{"compound": "O vacancy with 2 added F atoms near the amorphous Al2O3/amorphous InGaZnO4 interface", "system": "1.6 Å from interface 2 on the amorphous InGaZnO4 side", "method": "HSE06", "remark": "one site in one model; includes a wider rearrangement of the stack; a lower structure may be missing; not checked against measurements", "defect passivation energy, F2 molecule reference, mid-gap Fermi level of amorphous InGaZnO4 (negative = energy released) [eV]": -4.15, "passivation energy by reaction with 2 HF molecules and release of H2, negative if exothermic, Fermi level at midgap of amorphous InGaZnO4 [eV]": 1.66}
{"compound": "an O vacancy with added 2 F near the interface of amorphous SiO2 on amorphous InGaZnO4 (model 2)", "system": "1.7 Å into the amorphous SiO2 from interface 1", "method": "HISS", "remark": "one site in one model; includes a wider rearrangement of the stack; not checked against measurements", "defect passivation energy, F2 molecule reference, mid-gap Fermi level of amorphous InGaZnO4 (negative = energy released) [eV]": -8.56, "passivation energy by reaction with 2 HF molecules and release of H2, negative if exothermic, Fermi level at midgap of amorphous InGaZnO4 [eV]": -2.48}
{"compound": "an O vacancy with added F near the interface of amorphous HfO2 on amorphous InGaZn4O7", "system": "0.2 Å into the amorphous HfO2 from interface 1", "method": "HISS", "remark": "one site in one model; the defect moves or rebonds away from this site; a lower structure may be missing; not checked against measurements", "defect passivation energy, F2 molecule reference, mid-gap Fermi level of amorphous InGaZn4O7 (negative = energy released) [eV]": -1.37, "energy of reaction for passivation from HF with 1/2 H2 given off, Fermi energy at midgap of amorphous InGaZn4O7 (negative = exothermic) [eV]": 1.67}
{"compound": "Si dangling bond (backed by three Si) with added F near the interface of SiO2 on Si(001) (model 3)", "system": "distance from interface 2 into the Si: 0.9 Å", "method": "HISS", "remark": "one site in one model; the site was built around H, so may be tight; a lower structure may be missing; not checked against measurements", "reaction energy ΔE for passivation with a reservoir of F2 molecules (Fermi level in the middle of the silicon band gap, negative when exothermic) [eV]": -4.97, "passivation energy with HF, releasing 1/2 H2 (negative if exothermic, Fermi level at Si midgap) [eV]": -1.93}